At the rev-vdW-DF2//r2SCAN+rVV10 level, the reaction O-WF5* + H2Se → O-WF4(SeH)* + HF (co-reactant's ligand exchange; following O-H* + WF6 → O-WF5* + HF; the grafted W is bonded to one O of the surface) on α-cristobalite SiO2(101) with 4.9 single silanols per nm² (1.63 nm² cell) (remark: not checked against measurements) shows an adsorption energy before reaction (negative if bound) of -0.39 eV, a reaction energy (from the separated reactants to the separated products) of 0.57 eV, a reaction energy (from the separated reactants to the separated products, at the best site found) of 0.39 eV, a reaction energy (from the separated reactants to the adsorbed products, before desorption) of 0.11 eV and a desorption energy of the gaseous product of 0.47 eV.
At the HSE06-D3(BJ)//r2SCAN+rVV10 level, the etch step (*Ge)2(*GeH)Ge(SH) + HF(g) → (*Ge)2(*GeH)GeF + H2S(g) (HF replacing SH) on (100) face of germanium in the 2×1 reconstruction, with each dimer passivated by one SH and one H and SH confined to one side of the row (at the Ge that starts bonded to S at 2.27, Ge at 2.45, Ge at 2.46 and Ge at 2.51 Å, whose 2.27 Å bond breaks, 1.28 nm² cell) (remark: not checked against measurements) shows an adsorption energy before reaction (negative if bound) of -0.44 eV, a reaction energy (from the separated reactants to the separated products) of 0.32 eV, a reaction energy (from the separated reactants to the adsorbed products, before desorption) of 0.01 eV and a desorption energy of the gaseous product of 0.31 eV.
At the RPBE//r2SCAN+rVV10 level, the reaction SiH3Cl(g) → SiH2Cl* + H* (dissociative adsorption) at neighbouring atoms of two dimers in one row (bare Si and bare Si) on otherwise H-terminated Si(001)-(2×1) (2.36 nm² cell) (remark: not checked against measurements) shows an adsorption energy before reaction (negative if bound) of 0.10 eV and a reaction energy (from the separated reactants to the product) of -2.02 eV.
At the r2SCAN+rVV10 level, the reaction N-H* + SiHMe(OEt)2 → N-SiHMe(OEt)* + EtOH (first ligand exchange) on (0001) surface of β-Si3N4 covered with NH2 (6.0 nm⁻²) and NH (6.0 nm⁻²) (1.50 nm² cell) (remark: not checked against measurements) shows an adsorption energy before reaction (negative if bound) of -0.72 eV, a reaction energy (from the separated reactants to the separated products) of 0.09 eV, a reaction energy (from the separated reactants to the separated products, at the best site found) of 0.00 eV, a reaction energy (from the separated reactants to the adsorbed products, before desorption) of -0.15 eV and a desorption energy of the gaseous product of 0.24 eV.